Computed values

Compound, Symmetry, Method, Ni 3d PDOS at EF (states/eV/Ni atom), Ta 5d PDOS at EF (states/eV/Ta atom), Se 4p PDOS at EF (states/eV/Se atom)
TaNiSe3, Ama2, r2SCAN+rVV10, 0.95, 0.38, 0.35